SnLiH (space group P2_1/m, no. 11) was studied in DFT-PBEsol, where its computed band gap equals 0.00 eV.